Computed values

With r2SCAN+rVV10, we obtain for Ba2SiS (Cmcm) an elastic constant (C44) of 11.3 GPa, an elastic constant (C55) of 43.3 GPa and an elastic constant (C66) of 19.0 GPa.
With r2SCAN meta-GGA, we obtain for HfTi4Ir5 (P4/mmm) an interband ε2 (3 eV) of 22 and an interband ε2 (5 eV) of 15.
Calculations on C10H10BiBr5N2 (P-1) with r2SCAN+rVV10 yield a distance to the next valence band of 0.01 eV.
Calculations on Cr3O5 (C2/c) with r2SCAN+U yield a mean Bader charge (Cr) of 1.94 e and a mean Bader charge (O) of -1.17 e.
Calculations on Na₄Ni(P₂O₇)F₂ (Imma) with r2SCAN+U shifted to the HSE06 gap yield an onset of direct absorption at 1 per μm of 6.08 eV, a calculated onset above band gap of 0.04 eV, an onset of direct absorption at 10 per μm of 6.82 eV, a direct absorption at 589 nm of 0.00 per μm and an efficiency of an ideal solar cell 0.5 μm thick by direct absorption of 0.0 %.
With r2SCAN+U shifted to the HSE06 gap, we obtain for Co₂(AsO₄)Cl (P2₁/m) a refractive index at long wavelengths of 1.85, an electronic permittivity of 3.40, a refractive index at 589 nm of 1.88, a birefringence at long wavelengths of 0.056, a birefringence at 589 nm of 0.060 and a Abbe number of 36.
Calculations on ordered Y₂Sn₀.₂₅Ge₀.₇₅Te (R3̄m) with HSE06 hybrid DFT yield a calculated band gap with spin-orbit coupling of 0.00 eV.
Calculations on AgTe₅ (Cm) with r2SCAN+rVV10 yield a states at Fermi level with spin-orbit coupling of 0.37 per eV per atom.